DFT results

Within r2SCAN, hcp-Ru STGB (10-11)[1-210] with Zr solute (substitutional at a Ru site 2.3 Å from the GB plane, one solute per 0.66 nm²) (remark: this method missed its lab check) is found to have a segregation energy from a substitutional site in bulk Ru (negative if bound) of -0.25 eV.